Formula; System; Theory; Remark; Shortest bond length Ge-Ge [Å]; Longest bond length Ge-Ge [Å]
bare Ge(111), with adatoms and rest atoms (2×2); "surface Ge atom (bonded to 4 Ge; level with the surface's top heavy atom; one of 3 alike)"; r2SCAN+rVV10; the real surface's full reconstruction is left out; 2.58; 2.64